DFT results

Rb2BaThS4 [P2/m, no. 10]
functional: r2SCAN
CBM effective mass: 0.75 m_0

Rb2AgRhH6 [P-3m1, no. 164], -1.5% (0001) biaxial strain
functional: PBEsol
calculated electronic band gap: 2.20 eV

YSi2TaSe8 [I-4m2, no. 119]
functional: PBEsol
formation energy from the elements: -0.63 eV/atom

MgPb2Sn2S5 [Imm2, no. 44]
functional: MACE-MPA-0 (machine-learned potential)
formation energy from the elements: -0.61 eV/atom

CaZn2Ag2 [I4/mmm, no. 139]
functional: LDA
calculated electronic band gap: 0.00 eV

Ni2Ga2Si [P-3m1]
functional: PET-OMat-S (machine-learned potential)
single-crystal elastic constant C44: 62.32 GPa
ν_H: 0.291
polycrystalline longitudinal elastic wave velocity v_l: 5.578 km/s
polycrystalline transverse sound velocity: 3.030 km/s
Θ_D (elastic): 423.0 K

FeNi5 [P2/m, no. 10]
functional: MACE-MPA-0 (machine-learned potential)
volume: 11.1 Å³/atom

CuAl2-type Ta2Ni [I4/mcm], +1.5% biaxial strain in the (001) plane
functional: r2SCAN+SOC
N(E) within ~0.2 eV of E_F: 0.867 states/eV per atom
E_strained − E_unstrained: 9.602 meV/atom
avg. in-plane stress (+ = tension): 6.458 GPa

c-BN, +1.2% uniaxial deformation along [001]
functional: PBEsol
E_strained − E_unstrained: 1.703 meV/atom
stress along the uniaxial loading direction (positive for tension): 8.732 GPa

Ba2Mg3Si [R-3m, no. 166]
functional: SevenNet-0 (machine-learned potential)
formation energy from the elements: -0.16 eV/atom

ordered In0.5Ga0.25Al0.25P [P-4m2, no. 115]
functional: SCAN0
calculated minimum direct energy gap: 3.096 eV

ZrSn2O6 [P-31m, no. 162]
functional: PBEsol
remark: without LO-TO splitting
maximum zone-center phonon frequency (no LO-TO splitting): 697 1/cm

TiAuAl2 [P4/mmm]
functional: PBEsol+DMFT
largest long-lived d-shell local moment in the paramagnetic state: 0.166 Bohr magnetons
largest instantaneous d-shell moment m_inst: 1.668 Bohr magnetons
mass enhancement m*/m: 1.157

LaPtCu2 [R3m, no. 160], keeping the LaNiCu2 lattice
functional: PBEsol
remark: without LO-TO splitting
maximum zone-center phonon frequency (no LO-TO splitting): 264 1/cm

SnHfSiGeO7 [P1]
functional: PBEsol
formation energy from the elements: -2.41 eV/atom

RbKCaH4 [I4mm, no. 107]
functional: PBEsol
incompressibility: 20 GPa

Ba2CrO4 [I4/mmm], on the lattice of Ba2MoO4
functional: r2SCAN
remark: without LO-TO splitting
maximum zone-center phonon frequency (no LO-TO splitting): 472 1/cm

Zr2CrN [R-3m]
functional: PBEsol
calculated electronic band gap: 0.00 eV

Y4SbS3 [I4/mmm, no. 139]
functional: optB88-vdW
remark: doubtful: the average over energy may be far from the value at the Fermi level itself, and can even change the other way
N(E) within ~0.2 eV of E_F: 0.445 states/eV per atom

BaSr2Mn2O8 [R3m, no. 160]
functional: r2SCAN+rVV10
largest local magnetic moment (spin contribution): 1.538 Bohr magnetons

CsLaS2O8 [P-3m1]
functional: PBEsol
single-crystal elastic constant C33: 21.86 GPa
single-crystal elastic constant C44: 9.07 GPa
ν_H: 0.279
polycrystalline longitudinal elastic wave velocity v_l: 3.275 km/s
polycrystalline transverse sound velocity: 1.812 km/s
Θ_D (elastic): 222.3 K

NaScO2 [P63/mmc, no. 194]
functional: PBEsol
wavenumber of the lowest-lying optical phonon at the Brillouin zone centre (negative if imaginary): 69.05 1/cm
mean clamped-ion dielectric constant: 3.844
directionally averaged long-wavelength refractive index: 1.961
n_e − n_o: -0.287

CdGaAlSe3Te [P1, no. 1]
functional: MACE-MPA-0 (machine-learned potential)
formation energy from the elements: -0.66 eV/atom

ScInGaN3 [P3m1, no. 156]
functional: MACE-MPA-0 (machine-learned potential)
incompressibility: 187 GPa